Crystal & Symmetry & System & Method & Surface energy γ [J/m^2] \\
\hline
ScHfCu (100) surface & P4/nmm & 7.8 Å thick film & PET-MAD-S 1.6 (machine-learned potential) & 1.93 \\
Zr$_2$Co$_2$Al (010) surface & Immm & 13.0 Å thick film & EAM (force field) & 1.55 \\
ScCoP (010) surface & Pnma & 7.4 Å thick film & r²SCAN & 2.15 \\
Ag$_4$CuIn$_3$ (11$\bar{2}$0) surface & P3m1 & 6.1 Å thick film & PBEsol & 0.70 \\